KMnO4 (Pnma): theory against experiment

### Density
| source | value | notes |
|---|---|---|
| r2SCAN+U | 2.79 g/cm³ | calculated |
| r2SCAN+rVV10 | 2.92 g/cm³ | calculated |
| HSE06 | 2.604 g/cm³ | calculated |
| r²SCAN | 2.79 g/cm³ | calculated |
| r2SCAN+U+rVV10 | 2.92 g/cm³ | calculated |
| measured | 2.703 g/cm³ | orthorhombic, H0_2 |
| measured | 2.7 g/cm³ | given as specific gravity |